Calculated properties

formula, case, theory, remark, reverse activation barrier from the separately adsorbed products [eV]
Langmuir–Hinshelwood step MoF5* + B* → MoF4* + BF* on the (110) surface of Mo precovered with 23.2 B per nm², 1.12 nm² surface supercell, RPBE//rev-vdW-DF2, "an adsorbed state may be short-lived; a ligand has nearly left the adsorbed molecule; the barrier may be too high, as the path starts above the reactants' lowest state; only an estimate, as no saddle converged", 2.83